Simulation summary

crystal; space group; system; functional; remark; isotropic ⁹¹Zr hyperfine coupling a [MHz]
monoclinic ZrO2; P21/c, monoclinic; Al_Zr-N_O complex, charge +3, spin 1/2, on the O site with 3 Zr at a mean 2.09 Å, about C1 symmetry, nucleus: Zr with 6 O at 2.01 to 2.28 Å and 1 N at 2.86 Å, 2.86 Å from the atom with the most spin; PBEsol on HSE06 geometries; "the isotropic part is numerically unsure by about 3 MHz; the isotropic part lacks core polarization"; 4.13